RbBeAs (#194); r²SCAN+rVV10; calculated bandgap energy 1.0 eV
wurtzite AlN (#186); HSE06; calculated bandgap energy 5.7 eV [observed: band gap 6.2 eV (wurtzite, 300 K, direct)]
Cd4Se3S (#215); GW (G0W0@HSE06); calculated bandgap energy 2.1 eV
SnSiO4 (#82); HSE06; calculated bandgap energy 5.2 eV
HgPt3O6 (#65); HSE06; calculated bandgap energy 1.1 eV
Sb3O4F (#13); r²SCAN+rVV10; calculated bandgap energy 2.9 eV
BaZr(BO3)2 (R-3c); HSE06; calculated bandgap energy 6.2 eV
KLi2Cu3As2 (R-3m); r2SCAN; calculated bandgap energy 0.4 eV